First-principles data

Q: What does SevenNet-l3i5+D3(BJ) (machine-learned potential) give for a neutral P-on-As antisite (site 1 of 5) in Ga6PAs5 (P3m1) (36-atom cell, from the pure elements)?
A: The E<sub>f</sub> is -0.18 eV.

Task: estimate the LDA result for a sheet of BN (Fmm2) (1 layer).
Answer: electron affinity (EA) 1.58 eV
Experiment gives BN (cubic, F-43m) an electron affinity of -0.3 eV.

Q: What does r2SCAN+D3(BJ) give for an yttrium-on-barium substitution in BaSrHfTiO<sub>6</sub> (F-43m, #216) (on 1 of 4 sublattice sites)?
A: The calculated largest gap near E<sub>F</sub> is 3.187 eV and the calculated occupied-unoccupied gap is 0.000 eV.

Task: estimate the vdW-DF-C09 result for a 2D sheet of MoSeTe (P6<sub>3</sub>mc, #186) (number of layers: 2) (remark: doubtful).
Answer: VBM depth below vacuum 4.16 eV

Q: What does PBEsol give for a (010)-oriented slab of PdNiSi<sub>2</sub> (thickness: approx. 11 Å, indexing: ordered cell, substitution: Sn for outermost Si)?
A: The electronic density of states near the Fermi level (within about 0.2 eV) is 0.388 states/eV per atom.

Task: estimate the r2SCAN result for a neutral In vacancy in In2GaAs3 (I-4m2) (30-atom cell, from the pure elements) (remark: doubtful: it includes the strain energy of another functional's geometry).
Answer: E<sub>f</sub> 3.77 eV

Q: What does PBE+D3 give for the (0001) surface of 4H-Cu (P63/mmc) (6.3 Å film)?
A: The WF is 4.78 eV.
Measurements on Cu (Fm-3m) find a work function of 4.5 eV (approximate value).

Q: What does PBEsol give for W<sub>2</sub>Co<sub>2</sub>BP (Pmn2<sub>1</sub>, #31)?
A: The ΔH<sub>f</sub> is -0.51 eV/atom.